First-principles data

## NbFeBiSrO₆ in R3
PBEsol+SOC results
calculated VBM–CBM gap: 0.00 eV

## GaIn₂Se₂S in P3m1, [11̄00], [0001] shear strain component = +1.2%
rev-vdW-DF2 results
electron effective mass: 0.08 m₀

## IrW₂Ta₂ in I4/mmm
PBEsol results
C33: 414.4 GPa
C44: 97.83 GPa
Poisson's ratio (Voigt–Reuss–Hill average): 0.370

## C₄H₆S₂ in Fdd2
TM results
remark: doubtful
directionally averaged hole effective mass (harmonic mean): 5.194 m₀